Simulation summary

1. cubic In2O3, sodium-for-indium substitution (NaIn), indium site having 6 oxygen neighbours, mean distance 2.19 Å, excess of spin-up over spin-down worth 1 μB at charge +1 and 0 μB at charge 0: hybrid DFT (HSE06) (remark: the same atoms are lower as another defect; the carrier changes its orbital on the way; from an extrapolated curve; such barriers missed their lab check, and real ones can be far lower) electron capture barrier from Marcus theory (initial charge state +1) 0.33 eV
2. monoclinic ZrO2, beryllium-for-zirconium substitution (BeZr), net magnetization 0 μB (q = 0), 1 μB (q = -1), metastable geometry for q = -1: hybrid DFT (HSE06) (remark: it has rearranged away from the named sites; the same atoms are lower as another defect; one charge is never the lowest (negative U); one vibration describes it poorly; the host also self-traps holes; from an extrapolated curve; such barriers missed their lab check, and real ones can be far lower) nonradiative hole capture barrier in the Marcus approximation, charge state -1 before capture 0.15 eV
3. diamond cubic Si (space group Fd-3m, cubic), complex formed by tellurium on a lattice site and tellurium on a lattice site (TeSi–TeSi), M_tot = 0 μ_B at q = +2, M_tot = 1 μ_B at q = +1: DFT (r2SCAN) (remark: it has rearranged away from the named sites; depends on the cell's size; such barriers missed their lab check, and real ones can be far lower) electron capture barrier from Marcus theory (initial charge state +2) 0.62 eV, nonradiative hole capture barrier in the Marcus approximation, charge state +1 before capture 1.76 eV
4. monoclinic HfO2 (space group P21/c), Al on Hf's site next to Al on Hf's site, net spin 1 μB at charge -1 and 0 μB at charge -2, in a metastable form at charge -2: DD-r²SCAN (remark: one charge is never the lowest (negative U); one vibration describes it poorly; the carrier changes its orbital on the way; the host also self-traps holes; such barriers missed their lab check, and real ones can be far lower) nonradiative hole capture barrier in the Marcus approximation, charge state -2 before capture 0.00 eV